Nb randomly substituted for Ru in ruthenium (Ru) [P63/mmc, no. 194] (12.0 per 100 lattice sites) was studied in LDA on PBEsol geometries, where its N(EF) equals 0.82 states/(eV atom).
Within rev-vdW-DF2, the band of the rock of OH2 bonded to La (mixed with the wag of OH2 bonded to La; one mode per cell) at the reacting site after the step La-O-H* + Hf(NMe2)4 → La-O-Hf(NMe2)3* + HNMe2 (earlier: LaCp3 binds at O-H and loses Cp as CpH, then H2O replaces the grafted group's Cp with OH, releasing CpH (twice)) on α-cristobalite SiO2(101) with a single-silanol density of 4.9 nm⁻² (1.6 nm² cell) (remark: not checked against measurements; other bonds also changed, which the equation doesn't show; the product may have lower forms) is found to have an infrared intensity I⊥ (per cell, field perpendicular to the surface plane) of 93 km/mol.
Within harmonic transition-state theory on r2SCAN+rVV10//rev-vdW-DF2, the decomposition of surface-bound MoBr4 to surface-bound MoBr3 and Br on Mo(110) with 14.3 coadsorbed Al atoms per nm² (1.12 nm² cell) (remark: the same calculation in rev-vdW-DF2 missed its lab check on clean surfaces' barriers; it may split as it lands; may be too fast, as any rise to the separated fragments isn't counted) is found to have a decadic logarithm of the forward rate coefficient in s⁻¹ at 200 °C of 9.8, a decadic logarithm of the forward rate coefficient in s⁻¹ at 300 °C of 10.3 and a decadic logarithm of the forward rate coefficient in s⁻¹ at 400 °C of 10.6.
Within r2SCAN, tetragonal (P42/nmc) ZrO2 co-doped with La on 3.12% and Sc on 3.12% of the cation sites, with compensating vacancies on 1.56% of the O sites (stress-free, one quasi-random Zr30LaScO63 cell) (remark: the same calculation in r2SCAN+rVV10 missed its lab check) is found to have an energy relative to the polar orthorhombic Pca2_1 phase of 9.9 meV per formula unit.
Within r2SCAN+rVV10, one CO2 molecule in amorphous GeS2 (at one cell's bottleneck, centred 2.52 Å from the nearest atom of the undisturbed glass, closest contact O to S 2.88 Å) (remark: not checked against measurements; a learned potential made the glass; the barrier is only a lower bound for its path) is found to have an overall permeation barrier along the optimal minimum-energy path (MEP) through the glass, referenced to the isolated gas species of 0.36 eV, a migration energy Em (deepest site to the peak of the lowest-barrier path across the glass) of 0.79 eV and a zero-point vibrational energy correction to the permeation barrier height of 0.03 eV.
Pd at an interstitial site (Pd_i) in rhombohedral lanthanum aluminate [R-3c, no. 167] (in the growth that favours it most, with chemical potentials relative to the elements of 0 eV for Pd) was studied in r2SCAN with HSE06 band edges (remark: a lower state may be missing; an unsure finite-size correction; not checked against measurements), where its formation energy E_f of the defect with charge +4 for a Fermi level at the top of the valence band equals 2.33 eV.
Within PBE0-D3(BJ)/SMD//B3LYP-D4 with 12 explicit outer waters, the formation of [Zr(C8H4O4)(OH)2(H2O)3] and H2O from [Zr(OH)4(H2O)2] and C8H6O4 in aqueous solution (ligand, in any protonation state: phthalate) (remark: not checked against measurements, and ωB97M-V/SMD's mean absolute error on binding constants is 2.5 log units) is found to have a decadic logarithm of Keq at 25 °C of 7.7.
substitutional Cr on the Mo site with an adjacent H adatom in freestanding single-layer 2H-MoTe2 was studied in HSE06 (remark: the same atoms are lower as another defect; such values missed their lab check), where its (−1/0) level relative to the valence band maximum equals 1.00 eV, its (−1/0) level's depth below the conduction band minimum equals 0.57 eV and its (0/-1) charge transition level relative to the vacuum level equals -4.22 eV.
Within ωB97M-V/SMD//B3LYP-D4, the aqueous oxidation of the Si-Si bond of SiF3-SiH2CH3 (a cluster model of carbon-doped silicon) by H2O2 (3 further explicit waters, etchant at 1 mol/L, multistep oxidation) (remark: this method missed its lab check; in ωB97M-V/SMD it lies below a neighboring minimum, so is no barrier from that side) is found to have a Gibbs free energy difference ΔG at 25 °C of transition state 1 (Si-O formation accompanied by H transfer) with respect to the sum of the isolated reactants of 38.1 kJ mol⁻¹.
the protolysis of Ir(acac)(CO)2 by CH3SH in the gas phase, giving Ir(CH3S)(CO)2 and Hacac (Hacac: acetylacetone (enol), acac: acetylacetonate) was studied in ωB97M-V//ωB97X-D3(BJ) (remark: this method missed its lab check on transition metals' reaction enthalpies), where its reaction enthalpy ΔHr (298 K) equals 98.5 kJ mol⁻¹, its Gibbs free energy of reaction at 100 °C and 1 bar equals 90.6 kJ mol⁻¹, its Gibbs free energy of reaction at 200 °C and 1 bar equals 88.2 kJ mol⁻¹, its Gibbs free energy of reaction at 300 °C and 1 bar equals 85.9 kJ mol⁻¹ and its Gibbs free energy of reaction at 400 °C and 1 bar equals 83.6 kJ mol⁻¹.
A Ti–Be defect pair (Ti_Al–Be_Al) in wurtzite aluminum nitride [P63mc, no. 186] (in its lowest form at each charge) was studied in HSE06 (remark: not checked against measurements), where its relaxation volume in charge state 0 equals -2.0 Å³, its strain derivative of the formation energy in charge state 0 under tensile biaxial strain in the (001) plane equals 9 meV/%, its lowest slope of formation energy vs. tensile strain among defect orientations, uniaxial stress along [100], charge 0 equals -1 meV/% and its maximum ∂E_form/∂ε over orientations, uniaxial tension along [100] with lateral relaxation, charge state 0 equals 5 meV/%.
Within RPBE//rev-vdW-DF2, the reaction Al(N(CH3)2)(acac)* → Al(acac)* + N(CH3)2* on Al-terminated Ni2Al3(10-11) (acac: acetylacetonate) (remark: this method puts whole depositions too far uphill) is found to have a ΔE of reaction with adsorbates at infinite separation of 0.03 eV.
An O atom (bonded to 4 In; 3.84 Å from the defect) at an O vacancy (charge +2; the missing O was bonded to 4 In; nearest metals In at 2.0 Å, In at 2.2 Å, In at 2.3 Å, In at 2.3 Å and Ga at 3.4 Å) in amorphous In-Ga-Zn oxide (In:Ga:Zn = 10:1:1) was studied in r2SCAN (remark: not checked against measurements; a learned potential made the glass; without the cell's charged background, about 0.2 eV higher per unit of positive charge; with the core hole its sign may differ), where its initial-state O 1s core-level binding energy shift relative to the O average in the defect-free film equals 0.41 eV and its O 1s binding energy shift in the initial-state approximation, relative to the same atom without the defect equals -0.03 eV.
the transition state of the gas-phase oxidative addition Rh(hfac)(CO)2 + CH3CH2I → Rh(C2H5)(hfac)I(CO)2 (singlet path; hfac: hexafluoroacetylacetonate) was studied in ωB97X-D3(BJ), where its length of the breaking C–I bond equals 2.55 angstrom, its Mayer bond index of the breaking C···I bond equals 0.58, its forming Rh–C bond length equals 2.56 angstrom, its Mayer bond index for the forming Rh-C bond equals 0.37, its forming Rh–I bond length equals 2.58 angstrom and its Mayer bond index for the forming Rh-I bond equals 0.73.
an adsorbed CH3C5H4 layer on iridium (100) (1.86 nm² cell) was studied in rev-vdW-DF2 (remark: not checked against measurements), where its mean formation energy per adsorbate at 0.5 per nm², against CH4(g) and H2(g) equals 3.27 eV, its mean formation energy per adsorbate at 1.1 per nm², against CH4(g) and H2(g) equals 3.32 eV, its mean formation energy per adsorbate at 1.6 per nm², against CH4(g) and H2(g) equals 3.37 eV, its mean formation energy per adsorbate at 2.1 per nm², against CH4(g) and H2(g) equals 3.42 eV and its mean formation energy per adsorbate at 2.7 per nm², against CH4(g) and H2(g) equals 3.51 eV.
Within RPBE, diffusion of the interstitial O along the coincidence interface of Si-terminated CoSi2(111) with Si-terminated 3C-SiC(111) (matched at 9:13 surface cells, rotated by 13.9°, SiC strained by 1.5% and 1.5%) (remark: the same calculation in r2SCAN missed its lab check; an idealized interface; some host atoms leave their sites in the lowest form) is found to have an Em along [-101] of 2.13 eV, an Em along [1-21] of 2.13 eV, a minimum migration barrier over directions, relative to the bulk value of 1.25 eV and a migration barrier in the easiest direction minus the bulk's, plus the segregation energy of -0.72 eV.
Within CCSD(T)//ωB97X-D3(BJ), the gas-phase protolysis TaCl5 + CH3C(O)OH → Ta(CH3C(O)O)Cl4 + HCl (remark: the same calculation in ωB97M-V missed its lab check on activation energies; part of the path wasn't followed, so the barrier may be higher; its basis overbinds saddles with such heavy atoms, so the barrier is probably too low) is found to have an activation enthalpy at 298 K relative to the separated reactants on the singlet surface of -14.8 kJ mol⁻¹.
Within r2SCAN on HSE06 geometries, Pt substituting for Hf (Pt_Hf) in HZO (HfZrO4) [Pc, no. 7] (polar orthorhombic phase, Hf and Zr in alternate (001) planes, charge +1, spin 1/2, about C1 symmetry) is found to have a total spin population on the Hf atoms of 0.00 electrons, a total spin population on the O atoms of 0.68 electrons, a total spin population on the Pt atoms of 0.32 electrons and a total spin population on the Zr atoms of 0.00 electrons.
Interstitial vanadium diffusion in titanium carbide (TiC) [Fm-3m, no. 225] was studied in PBEsol on r2SCAN geometries (remark: not checked against measurements), where its 3D migration barrier equals 0.80 eV and its formation energy of the highest transition state for V migration, referenced to bulk V equals 7.74 eV.
the m-HfO2(-111)-supported Nb_5 cluster (bare support) (unreacted with the surface) was studied in PBEsol (remark: the same calculation in r2SCAN+rVV10 missed its lab check), where its energy change on going from the flat-lying to the heaped or upright form equals -0.58 eV.
Ag on Ga's site in zinc-blende GaP [F-43m] (net spin 1 μB at charge -1 and 0 μB at charge -2) was studied in HISS (remark: from an extrapolated curve; such barriers missed their lab check, and real ones can be far lower), where its classical hole capture barrier at charge -2 from the configuration coordinate diagram equals 1.20 eV.
Within r2SCAN, the nitrogen-decorated oxygen vacancy close to the a-Al2O3/bixbyite-In2O3(001) interface (1.2 Å into the amorphous Al2O3 from interface 1) (remark: one site in one model; includes a wider rearrangement of the stack; the same calculation in HSE06 missed its lab check) is found to have a +4/+2 transition level above the VBM of bixbyite In2O3 of 0.90 eV.
An O atom (bonded to 4 Ga; 3.16 Å from the defect) at an O vacancy (charge 0; the missing O was bonded to 1 In and 2 Ga; nearest metals In at 1.6 Å, Ga at 1.7 Å, Ga at 2.4 Å, Ga at 3.2 Å and Ga at 3.7 Å) in amorphous oxide of In and Ga in the atomic ratio 1:2 was studied in r2SCAN (remark: not checked against measurements; a learned potential made the glass; with the core hole its sign may differ), where its initial-state O 1s core-level binding energy shift relative to the O average in the defect-free film equals 0.83 eV and its O 1s binding energy shift in the initial-state approximation, relative to the same atom without the defect equals -0.10 eV.
Within ωB97M-V/SMD//B3LYP-D4, the breaking of the Si-O bond in a cluster model of SiO2, SiF3-OSiH3, on reaction with H3PO4 in the aqueous phase (4 further explicit waters, etchant at 1 mol/L, associative path) (remark: this method missed its lab check; the change with temperature is unreliable) is found to have a Gibbs energy of activation at 80 °C taken as the largest increase from the reactants or any preceding minimum of 50.8 kJ mol⁻¹, a log10 of the reaction rate per bond in 1/s from the Eyring equation at 80 °C with 1 M etchant of 5.4, a Gibbs energy of activation at 160 °C taken as the largest increase from the reactants or any preceding minimum of 68.3 kJ mol⁻¹ and a log10 of the reaction rate per bond in 1/s from the Eyring equation at 160 °C with 1 M etchant of 4.7.
The reaction Nb-O + H2S → Nb-SH + H-O of one molecule with one Nb-O bond in non-crystalline Nb2O5 (at one 2.01 Å bond picked as typical, with the attacked Nb bonded to 5 O, and the leaving O to 2 Nb at an angle of 141° to the bond) was studied in r2SCAN+rVV10 (remark: this method missed its lab check on reaction energies; a learned potential made the glass; the search is unsure in glasses with a metal; the attacked bond doesn't fully break), where its reaction energy ΔE referenced to the isolated molecule and the bare glass, negative if favorable equals 0.80 eV.
Within G0W0@ωB97X-D3(BJ)//ωB97X-D3(BJ), gaseous YCl2(NiPr2) (name: dichloro(diisopropylamido)yttrium) (remark: not checked against measurements) is found to have an ionization energy of occupied level 13, counted from the highest, degenerate levels grouped of 15.0 eV, an ionization energy of occupied level 14, counted from the highest, degenerate levels grouped of 15.4 eV, an ionization energy of occupied level 15, counted from the highest, degenerate levels grouped of 16.2 eV, an ionization energy of occupied level 16, counted from the highest, degenerate levels grouped of 17.0 eV, an ionization energy of occupied level 17, counted from the highest, degenerate levels grouped of 18.5 eV and an ionization energy of occupied level 18, counted from the highest, degenerate levels grouped of 20.2 eV.
Within DD-PBE0, fluorine substituting for oxygen in amorphous indium gallium zinc oxide (In:Ga:Zn = 2:2:1) (mean over sites) (remark: a learned potential made the glass; not checked against measurements; a lower hop is often missed; one hop doesn't show how mobile it is) is found to have a minimum single-hop activation energy for F migration, q = +1 of 1.69 eV.
The reaction Sn-O + H2 → Sn-H + H-O of one molecule with one Sn-O bond in non-crystalline SnO2 (at one 2.05 Å bond picked for a low transition state, with the attacked Sn bonded to 5 O, and the leaving O to 3 Sn at angles of 102° and 131° to the bond, at the transition state) was studied in r2SCAN+rVV10 (remark: a learned potential made the glass; other bonds change too; reducing the cations instead may be far more favourable; the H passes by way of another atom; the attacked bond doesn't fully break), where its Bader charge on Sn at the site of attack equals 2.48 e, its net Bader charge on the departing O equals -1.27 e, its Bader charge on the attacking H atom of the molecule equals -0.24 e and its Bader charge of the transferred hydrogen equals 0.29 e.
HfS2 in space group P-3m1 doped to 6.2×10²⁰ cm⁻³ with Re on the Hf sublattice (4.17% of sites) (bulk layered crystal, periodic array of neutral dopants, at the undoped r2SCAN+rVV10 lattice, no spin-orbit coupling) was studied in r2SCAN on r2SCAN+rVV10 geometries (remark: not checked against measurements), where its spin-down (minority) shift on doping of the lowest branch of the split conduction band edge equals -0.157 eV, its share of the minority-spin CBM spectral weight carried by the lowest split level equals 64 %, its energy of the second-lowest minority-spin CBM-derived level relative to the undoped CBM equals 0.091 eV and its 2nd-lowest Ec sublevel spectral weight (minority spin) equals 27 %.
the dissociation of adsorbed HfNBr3 into adsorbed HfBr3 and N on Hf/N-terminated HfN(100) was studied in harmonic transition-state theory on rev-vdW-DF2 (remark: this method missed its lab check on barriers; no saddle, and the path may rise further), where its decadic logarithm of the forward rate coefficient in s⁻¹ at 200 °C equals -18.4, its decadic logarithm of the forward rate coefficient in s⁻¹ at 300 °C equals -13.0, its decadic logarithm of the forward rate coefficient in s⁻¹ at 400 °C equals -9.2 and its log10 of the site-normalized backward rate constant in s⁻¹ at unit coverages, 300 °C equals 11.8.
A Ni–Bi defect pair (Ni_i–Bi_Si) in c-silicon (net spin 0 μB at charge +1 and 1 μB at charge 0) was studied in HSE06 (remark: the pair isn't bound at some charges; such barriers missed their lab check, and real ones can be far lower), where its electron capture barrier Eb (classical, CCD, initial charge state q = +1) equals 0.12 eV and its non-radiative electron-capture barrier by Marcus theory, starting from charge state +1 equals 0.05 eV.
Within PBEsol on rescaled r2SCAN geometries (VASP), oxygen occupying the carbon site at a single Shockley fault with (3,1) stacking on the (0001) plane of silicon carbide (SiC) [P63mc, no. 186] (4H polytype, Zhdanov numbers counted towards the Si face, charge 0) (remark: not checked against measurements; a lower structure may be missing) is found to have a segregation energy at the site closest to the fault plane (relative to the bulk cubic site, negative if bound) of -0.027 eV and a segregation energy at the most favorable site near the fault (relative to the bulk cubic site, negative if bound) of -0.288 eV.